PtCoO2 (R-3m) (-3% uniaxial strain along [11-20]) was studied in PBEsol, where its volume equals 9.9 Å³/atom.